Calculations on ordered GeAs0.25P0.75 in I4mm (at 9 GPa) with LDA yield an average DOS within approximately ±0.2 eV of the Fermi level of 0.201 states/eV per atom.